{"compound": "Ca3SiO4Br2", "space_group": "P-1", "system": "(110) surface, 8.8 Å film", "method": "PBEsol", "surface energy γ [J/m2]": 0.64}
{"compound": "ordered Hf0.75Zr0.25N", "space_group": "R3m", "system": "neutral point defect Vac_N (site 3 of 4), 32-atom simulation cell", "method": "r2SCAN", "mean radial shift ⟨Δr⟩ of the defect's first neighbours (negative if inward) [Å]": 0.074, "largest atomic shift in the host crystal [Å]": 0.101}
{"compound": "ruthenium tungsten oxide (RuWO5)", "space_group": "Amm2", "system": "(1 1 0) surface, 5.4 Å slab", "method": "PET-MAD-S 1.6 (machine-learned potential)", "surface energy γ [J/m2]": 0.57}
{"compound": "GaBPSb", "space_group": "P3m1", "system": "neutral point defect Ga_i, vs. pure elements, 36 atoms/cell", "method": "LDA", "remark": "doubtful: it includes the strain energy of another functional's geometry", "formation enthalpy [eV]": 2.95}
{"compound": "niobium rhodium arsenide (Nb4Rh5As5)", "space_group": "C2", "system": "point defect Pt_Rh (7-fold site), substituted fraction x = 1/10", "method": "r2SCAN", "lattice constant a [Å]": 13.18, "cell parameter along the b axis [Å]": 5.973, "lattice constant c [Å]": 9.322, "mean dopant–neighbour distance over the 7 closest atoms [Å]": 2.584, "ΔV_atom/V_atom [%]": 0.490}
{"compound": "SrAcO2I", "space_group": "I4mm", "system": "point defect Cl_I, 20% Cl-doped", "method": "HSE06", "calculated widest band gap in the vicinity of the Fermi level [eV]": 4.308, "calculated occupied-unoccupied gap [eV]": 4.308}
{"compound": "NbW2Mo3", "space_group": "Cmmm", "system": "(010) surface, 14.2 Å film", "method": "HSE06", "DOS within ~0.2 eV of E_F [states/eV per atom]": 0.773}
{"compound": "InAl4As2Sb3", "space_group": "Cm", "method": "HSE06", "min. internuclear distance [Å]": 2.477}
{"compound": "YScAs2O8", "space_group": "I-4m2", "system": "neutral As vacancy (site 1 of 2), 36-atom cell", "method": "r2SCAN", "net spin magnetisation per cell [μ_B]": 5, "largest single-site spin moment (m_max) [μ_B]": 1.101}
{"compound": "hafnium cobalt silicide (HfCoSi2)", "space_group": "Cmcm", "system": "(0 0 1) surface, 5.8 Å slab", "method": "HSE06", "calculated energy gap [eV]": 0.00}
{"compound": "KNbO3", "space_group": "Pm", "system": "As substituting for Nb, 1 in 6", "method": "GW (G₀W₀@r2SCAN)", "calculated widest band gap in the vicinity of the Fermi level [eV]": 3.298, "calculated occupied-unoccupied gap [eV]": 3.298}
{"compound": "gold indium germanide (Au8In2Ge)", "space_group": "Immm", "system": "(0 0 1) surface, 11.8 Å slab", "method": "PET-MAD-S 1.6 (machine-learned potential)", "surface energy γ [J/m2]": 0.87}
{"compound": "Fe-Co-Ni compound Fe2Co2Ni", "space_group": "R3m", "system": "(11-20) surface, 6.2 Å slab", "method": "HSE06", "remark": "doubtful: it includes the strain energy of another functional's geometry", "surface energy γ [J/m2]": 1.82}
{"compound": "Ti-Mo compound Ti4Mo3", "space_group": "R-3m", "system": "(10-11) surface, 11.3 Å slab", "method": "r2SCAN+SOC", "remark": "doubtful: it includes the strain energy of another functional's geometry", "surface energy γ [J/m2]": 2.33}
{"compound": "platinum palladium antimonide (Pt4Pd3Sb)", "space_group": "I4/mmm", "system": "(1 0 0) surface, 4.0 Å slab", "method": "HSE06", "E_vac − E_F [eV]": 5.27}
{"compound": "Ti-Fe-Ir compound Ti2FeIr", "space_group": "Fm-3m", "system": "neutral point defect Ti_Fe, vs. pure elements, 32 atoms/cell", "method": "PBEsol", "formation enthalpy [eV]": 0.33}
{"compound": "Hf3Cr3As2P", "space_group": "P-6", "method": "PBEsol", "cell volume per atom [Å^3/atom]": 14.7}
{"compound": "Ta-Mo compound Ta5Mo3", "space_group": "P4/mmm", "method": "r2SCAN", "DOS within ~0.2 eV of E_F [states/eV per atom]": 0.890}
{"compound": "Zn-In compound Zn2In3", "space_group": "P4/mbm", "system": "(1 0 0) surface, 10.8 Å slab", "method": "r2SCAN", "⟨d_NN⟩ [Å]": 2.720, "vertical distance between the film's topmost and bottommost nuclei [Å]": 9.374, "min. internuclear distance [Å]": 2.532}
{"compound": "cristobalite-type germania", "space_group": "P4_12_12", "system": "point defect Ga_Ge, substituted fraction x = 1/8", "method": "r2SCAN", "substitutional energy [eV]": 2.32}
{"compound": "Y-Pd-Ga compound Y2PdGa2", "space_group": "C2/m", "system": "(0 1 0) surface, 4.3 Å slab", "method": "BEEF-vdW", "DOS within ~0.2 eV of E_F [states/eV per atom]": 0.926}
{"compound": "Ta2W2S7Te", "space_group": "P1", "system": "neutral point defect Vac_S (site 6 of 7), vs. pure elements, 24 atoms/cell", "method": "r2SCAN+D3(BJ)", "formation enthalpy [eV]": 3.20}
{"compound": "GdS2 (gadolinium disulfide)", "space_group": "P2_1/c", "system": "point defect Bi_S (next to 5 Gd), substituted fraction x = 1/16", "method": "r2SCAN", "remark": "doubtful: the run may have ended in a false, metastable or unconverged electronic or spin state", "net spin magnetisation per cell [μ_B]": 57}
{"compound": "Ca-Cu-In compound CaCu4In", "space_group": "F-43m", "system": "neutral point defect Vac_Cu, 24-atom simulation cell", "method": "r2SCAN", "mean radial shift ⟨Δr⟩ of the defect's first neighbours (negative if inward) [Å]": 0.028, "largest atomic shift in the host crystal [Å]": 0.081}